DFT results

When a freestanding 2.99 nm (100) film of Al (No. 225) (15-atomic-layer-thick film) is calculated with PBEsol on rescaled r²SCAN geometries (remark: not checked against measurements), the energy per atom relative to the bulk crystal at 0 K is 0.073 eV/atom and the energy relative to bulk, normalised to the nominal surface area (T = 0 K) is 1.09 J m⁻².
When a free-standing 0.55 nm diameter [001] nanowire of TiSi2 (Cmcm) (6 atoms per repeat, as Ti2Si4) is calculated with PBEsol on rescaled r²SCAN geometries (remark: not checked against measurements), the energy per atom relative to the bulk crystal at 0 K is 1.246 eV/atom and the energy relative to bulk, normalised to the nominal surface area (T = 0 K) is 1.96 J m⁻².
We ran RPBE on rescaled r²SCAN geometries on a free-standing 0.73 nm diameter [110] nanowire of Au (Fm-3m) (7 atoms per repeat) (remark: not checked against measurements) and found that its energy per atom relative to the bulk crystal at 0 K is 0.457 eV/atom and its energy relative to bulk, normalised to the nominal surface area (T = 0 K) is 0.74 J m⁻².
When a free-standing [111] nanowire (d = 1.56 nm) of Al1 Ru1 (No. 221) (74-atom Al37Ru37 repeat unit) is calculated with r²SCAN (remark: not checked against measurements; magnetic here, unlike the bulk, perhaps spuriously), the energy per atom relative to the bulk crystal at 0 K is 0.556 eV/atom and the energy relative to bulk, normalised to the nominal surface area (T = 0 K) is 2.61 J m⁻².
We ran RPBE on rescaled r²SCAN geometries on a free-standing [110] nanowire (d = 1.2 nm) of Al1 Rh1 (No. 221) (36-atom Al18Rh18 repeat unit) (remark: not checked against measurements) and found that its energy per atom relative to the bulk crystal at 0 K is 0.594 eV/atom and its energy relative to bulk, normalised to the nominal surface area (T = 0 K) is 2.10 J m⁻².
When a freestanding 2.28 nm (110) film of Cu (No. 225) (18-atomic-layer-thick film) is calculated with RPBE on rescaled r²SCAN geometries (remark: not checked against measurements), the energy per atom relative to the bulk crystal at 0 K is 0.085 eV/atom and the energy relative to bulk, normalised to the nominal surface area (T = 0 K) is 1.29 J m⁻².